DD-PBE0 on HSE06 geometries run on InGaZnO₄ in P2/m, monoclinic, Li atom occupying a Zn lattice site next to a Sn atom occupying a Ga lattice site, Ga and Zn ordered in rows, charge +1, spin 1/2, about C1 symmetry, nucleus: Ga with 5 O at 1.85 to 2.12 Å, 1.97 Å from the atom with the most spin finished: CQ(⁶⁹Ga) = 22.8 MHz, ∫(ρ↑ − ρ↓) dV over the atom's Voronoi cell = -0.010 electrons
r²SCAN+rVV10 run on hydroxylated (101) face of α-cristobalite SiO₂ with 4.9 OH nm⁻² present as single silanols, band of the N-Si stretch of SiH bonded to two N and O (mixed with the symmetric N-C stretch of CH3 bonded to N; one mode per cell) at the reacting site after the step Hf-O-H* + SiH(NMe2)3 → Hf-O-SiH(NMe2)2* + HNMe2 (earlier: HfCl4 binds at O-H and loses Cl as HCl, then H2O replaces the grafted group's Cl with OH, releasing HCl (three times)), cell area 1.6 nm² (remark: such values missed their lab check in r2SCAN+rVV10; the product may have lower forms) finished: harmonic frequency ω = 610 cm-1, harmonic band position after H → D exchange = 554 cm-1